1. Sc2Ni6Si (C2/m): PBEsol energy of formation -0.6 eV per atom
2. YPo (Fm-3m), neutral antisite Y on the Po sublattice, yttrium-rich, 32 atoms/cell: HSE06 (remark: doubtful: it includes the strain energy of another functional's geometry) defect formation energy 2.6 eV
3. CaYRh4Sn2 (P-6m2): PET-OMat-S (machine-learned potential) (remark: without LO-TO splitting) top optical phonon 196 cm⁻¹
4. monoclinic gallium(III) selenide, Hg on the Ga site (site 2 of 2), 1 out of 20: PBEsol (remark: doubtful) substitution energy 1.6 eV